First-principles data

Calculations on Cu2NiSnSe4 (I-4) with DFT (PBE) yield a density of states within about 0.4 eV of the Fermi level of 0.599 states/eV per atom. Calculations on N5Sc3Y2(100) surface (No. 12) (9.5 Å slab) with DFT-LDA (remark: doubtful: it includes the strain energy of another functional's geometry) yield a surface energy of 3.23 J/m2. Calculations on an atomically thin sheet of Ga6S3SeTe2 with r2SCAN meta-GGA (remark: doubtful) yield an electron affinity of 4.14 eV. With DFT (PBEsol), we obtain for a substitutional As impurity at the Te site (As_Te) (site 1 of 4) in ordered Mg0.25Cd0.75Te (No. 160) (dopant: As, 6.25%) a lattice constant a of 4.547 Å, a lattice constant c of 44.83 Å, a mean distance from the doped site to its 4 nearest neighbours of 2.590 Å and a change in volume per atom of -1.510 %.